{"compound": "Sc2O3", "system": "(0001)-oriented film, t ≈ 7 Å, outermost O atoms replaced with Se", "method": "LDA", "average DOS within approximately ±0.2 eV of the Fermi level [states/eV per atom]": 0.667}
{"compound": "Pt2SSe2Te", "space_group": "P3m1, No. 156", "method": "LDA", "average DOS within approximately ±0.2 eV of the Fermi level [states/eV per atom]": 0.274}
{"compound": "Fe2CoNi", "space_group": "P4/mmm, No. 123", "method": "LDA", "average DOS within approximately ±0.2 eV of the Fermi level [states/eV per atom]": 1.284, "avg. Fermi velocity v_F [10⁵ m/s]": 2.237, "spin polarisation near the Fermi level [%]": -76.21, "maximum site-projected spin moment [μB]": 2.654}
{"compound": "PtNiGeSi", "space_group": "Pmn21, No. 31", "system": "(100) facet, slab thickness = 3.5 Å", "method": "PBEsol", "average DOS within approximately ±0.2 eV of the Fermi level [states/eV per atom]": 0.634}
{"compound": "NbW", "space_group": "Cmme, No. 67", "system": "(010) facet, slab thickness = 6.9 Å", "method": "WC", "average DOS within approximately ±0.2 eV of the Fermi level [states/eV per atom]": 1.004}
{"compound": "Ta5As4", "space_group": "I4/m", "system": "(110) surface, 6.9 Å film", "method": "PBE", "average DOS within approximately ±0.2 eV of the Fermi level [states/eV per atom]": 0.453}
{"compound": "Si5CGe4", "space_group": "R3m, No. 160", "system": "(11-20) facet, slab thickness = 5.6 Å", "method": "PBEsol", "average DOS within approximately ±0.2 eV of the Fermi level [states/eV per atom]": 0.318}
{"compound": "NiAuSn2", "space_group": "P-3m1, No. 164", "system": "(11-20) facet, slab thickness = 6.3 Å", "method": "PBE", "average DOS within approximately ±0.2 eV of the Fermi level [states/eV per atom]": 0.582}